{"compound": "(110)-oriented bcc tantalum metal surface", "system": "7.0 Å thin film", "method": "spline MEAM (force field)", "E_surf [J/m²]": 2.56, "expt.": "Ta (Im-3m): mean surface energy = 2.5 J/m² (solid at melting point)"}
{"compound": "(100)-oriented RuCuAl4 surface", "space_group": "P4/nmm", "system": "6.2 Å thin film", "method": "WC", "remark": "doubtful: it includes the strain energy of another functional's geometry", "E_surf [J/m²]": 1.58}
{"compound": "Ga5NP3As", "space_group": "Imm2", "system": "(100) surface, 7.5 Å film", "method": "DFT-r2SCAN", "E_surf [J/m²]": 0.79}
{"compound": "(010)-oriented VFeB2 surface", "space_group": "Amm2", "system": "9.0 Å thin film", "method": "DFT-PBE", "E_surf [J/m²]": 3.60}
{"compound": "(001)-oriented cotunnite-type barium dichloride surface", "system": "4.7 Å thin film", "method": "DFT-r2SCAN", "remark": "doubtful: it includes the strain energy of another functional's geometry", "E_surf [J/m²]": 0.23}
{"compound": "boron thiophosphate (BPS4)", "space_group": "I-4", "system": "(100)-oriented surface, 5.3 Å thin film", "method": "SevenNet-0+D3(BJ) (machine-learned potential)", "E_surf [J/m²]": 0.54}
{"compound": "(100)-oriented RuIr2Si6 surface", "space_group": "I4/mmm", "system": "3.9 Å thin film", "method": "PET-OMat-S (machine-learned potential)", "E_surf [J/m²]": 1.19}
{"compound": "(001)-oriented α-cristobalite germanium oxide surface", "space_group": "P41212", "system": "11.0 Å thin film", "method": "r2SCAN+rVV10", "remark": "doubtful: it includes the strain energy of another functional's geometry", "E_surf [J/m²]": 1.74}
{"compound": "GaVC2", "space_group": "P63mc", "system": "(11-20) surface, 4.9 Å film", "method": "DFT-PBEsol", "E_surf [J/m²]": 1.97}
{"compound": "(010)-oriented TiCoNi2Al2 surface", "space_group": "Amm2", "system": "4.1 Å thin film", "method": "DFT (LDA)", "remark": "doubtful: it includes the strain energy of another functional's geometry", "E_surf [J/m²]": 2.31}
{"compound": "(010)-oriented marcasite-type osmium diphosphide surface", "system": "17.7 Å thin film", "method": "revTPSS", "E_surf [J/m²]": 2.04}
{"compound": "(100)-oriented Ag2NiSn surface", "space_group": "P4/nmm", "system": "4.2 Å thin film", "method": "DFT-PBEsol", "E_surf [J/m²]": 1.10}